Simulation summary

Formula; Space group; System; Method; Result
KNaH2S2; Pm; neutral point defect K_i, 36-site supercell; LDA; "calculated max. energy gap near EF 2.659 eV; calculated occupied-unoccupied gap 0.000 eV"
FeCoB; Ima2; (010) facet, 5.0-Å-thick slab; PBE; "density of electronic states g(E) within roughly 0.2 eV on either side of the Fermi level 0.847 states/eV per atom; spin polarisation in the vicinity of the Fermi level -49.67 %; maximum local spin moment 2.538 μ_B"